DFT results

Hf2Zr2AuCu (C2/m), (100) surface, 11.2 Å film
functional: GGA-PBE
D(E) averaged from about 0.2 eV below to about 0.2 eV above E_F: 1.386 states/eV per atom

Y₃C₂I (No. 164), (11-20) surface, thickness t = 7.5 Å
functional: GGA-PBE
mean nearest-neighbour (NN) spacing: 2.458 angstrom
film thickness (nucleus to nucleus): 6.633 angstrom
shortest interatomic distance: 2.223 angstrom